DFT results

amorphous InGaZnO4, O atom (bonded to 2 Ga and 1 Zn; 2.49 Å from the defect) at an O vacancy holding two H (charge 0; as two H on metals; the missing O was bonded to 2 Ga and 1 Zn; nearest metals Ga at 1.9 Å, Zn at 2.1 Å, Ga at 2.5 Å, Ga at 3.1 Å and Zn at 3.4 Å)
functional: r2SCAN meta-GGA
remark: such values missed their lab check; a learned potential made the glass
C_Q(¹⁷O): 5.24 MHz
asymmetry η_Q of the quadrupole coupling tensor: 0.18